First-principles data

[DFT (r2SCAN)] La2Cu3InSn4 (P-4m2): ε_2^inter(0.5 eV) = 60, ε_2^inter(0.75 eV) = 44, ε_2^inter(1 eV) = 34, ε_2^inter(1.25 eV) = 30, ε_2^inter(1.5 eV) = 28, ε_2^inter(2 eV) = 24
[r2SCAN with spin–orbit coupling] PbMgIn2Br6 (R3): E_g (r2SCAN+SOC) = 2.65 eV
[DFT (r2SCAN)] ordered TaGa1.5Al0.5 (C2/m): bulk resistivity times mean free path along the axis where the product is largest = 56.0 ×10⁻¹⁶ Ω m²
[DFT (r2SCAN)] MgIn3Ga3 (R-3): ε_2^inter(0.5 eV) = 266, ε_2^inter(0.75 eV) = 157, ε_2^inter(1 eV) = 82, ε_2^inter(1.25 eV) = 53, ε_2^inter(1.5 eV) = 37, ε_2^inter(2 eV) = 18
[DFT (r2SCAN)] ZnGaAl2 (P63/mmc): spectral reflectance R(λ) at 450 nm = 90 %, spectral reflectance R(λ) at 550 nm = 90 %, spectral reflectance R(λ) at 633 nm = 90 %, spectral reflectance R(λ) at 650 nm = 90 %
[r2SCAN+rVV10 shifted to the HSE06 gap] LiBiSnCl6 (P-31c): refractive index in the long-wavelength limit = 2.11, high-frequency dielectric constant = 4.45, 589 nm refractive index = 2.22, long-wavelength birefringence = 0.014, birefringence (λ = 589 nm) = 0.008, Abbe number (ν_d) = 13
[DFT (r2SCAN)] TiTa3Mn4 (P4/mmm): unscreened plasma energy of the conduction electrons = 4.75 eV, minimum unscreened plasma energy over polarizations = 4.62 eV, lowest volume plasmon energy E_p = 21.93 eV, solar absorptance of an opaque sample = 44 %, visible transmittance T_vis at a film thickness of 10 nm = 11 %, hyperbolic bandwidth = 0.00 eV
[DFT (r2SCAN)] Ti2V5Mo4 (C2/m): Re ε_r at 633 nm wavelength = -3.5, optical dielectric constant (imaginary part, 633 nm) = 28
[DFT (r2SCAN)] ordered Ba1.5Sr0.5GeO4 (P-3m1): C11 = 113 GPa, C12 = 52.8 GPa, C13 = 48.6 GPa, C33 = 146 GPa, C44 = 34.1 GPa, C14 = -20.2 GPa
[DFT (r2SCAN)] Zn2(TeO3)F2 (Pnma): average Bader volume of Zn = 8.9 Å3, average Bader volume of Te = 17.1 Å3, average Bader volume of O = 13.3 Å3, average Bader volume of F = 12.3 Å3
[r2SCAN+U] MnVO4 (Cm): splitting between the top valence band and the next same-spin band = 0.00 eV
[DFT (r2SCAN)] Tm3Cu4Si4 (Immm): spectral reflectance R(λ) at 450 nm = 48 %, spectral reflectance R(λ) at 550 nm = 46 %, spectral reflectance R(λ) at 633 nm = 50 %, spectral reflectance R(λ) at 650 nm = 50 %
[r2SCAN+rVV10] C8H6N2O5W (P-1): electron effective mass m* = 1.90 m_e
[DFT (r2SCAN)] Ta2TeO8 (C2/m): VB1–VB2 splitting = 0.03 eV
[r2SCAN+rVV10] CsCu2BrCl2 (P21/m): electron m* at 2° relative to the a axis = 0.40 m_e, b-axis electron effective mass = 0.44 m_e, effective electron mass at 2° to the ab-plane normal = 0.46 m_e
[r2SCAN+rVV10] Cr2TaSe6 (C2/m): average partial charge on chromium by Bader partitioning = 1.21 e, average partial charge on tantalum by Bader partitioning = 1.88 e, average partial charge on selenium by Bader partitioning = -0.72 e